Calculated properties

formula, space group, system, method, remark, mean electron mass [electron masses], experiment
cubic perovskite CsCaF3, -, (001) plane strained biaxially by +2%, PBE, -, 0.46, -
SrCaS2, P4/mmm, -, rVV10, doubtful, 0.43, -
spinel Sn3N4, Fd-3m, pressure: 9 GPa, PBE, -, 0.11, -
TiSiO4, P2, +3.6% biaxial strain in the (001) plane, revTPSS, doubtful, 7.27, -
open-framework Si (Si24), -, -, GLLB-SC, -, 0.31, Si (phase not stated): electron mass 0.19 m_e (light electrons (smaller of two masses))
ordered Zr0.5Ti0.5O2, Cmmm, -, LDA, doubtful, 0.87, -
Sc2InY2N5, R-3m, -, LAK, -, 0.40, -
SnO, Pmn2_1, "+2% [001] uniaxial strain, lateral dimensions fixed", PBE+D3(BJ), -, 0.33, -
SrSnS2, P2_1/c, -, r2SCAN, -, 0.31, -
Al4SnO8, C2/m, -, PBE+D3(BJ), -, 0.41, -
GeTiO4, P312, -, AM05, -, 1.68, -
ordered BaZr0.5Ti0.5O3, P4/mmm, sheared by +3.6% between the [100] and [001] axes, PBE, doubtful, 0.66, -
ordered Ba0.5Sr0.5TiO3, P4mm, -, PBEsol, -, 0.58, -
MoSe2, -, "sheet, on the lattice of MoS2", PBEsol, -, 0.53, -
BeAl2P2S, P-6m2, lattice parameters set to BeSc2P2S values, r2SCAN, -, 0.45, -
ordered Ge0.5Si2.5N4, I-4, -, optB88-vdW, -, 0.64, -